- BaNa2Te2 (space group P-3m1, trigonal): r2SCAN theoretical density 3.95 g/cm^3, decomposition energy (negative if stable) 4 meV/atom, crystal binding energy relative to isolated atoms 3.27 eV/atom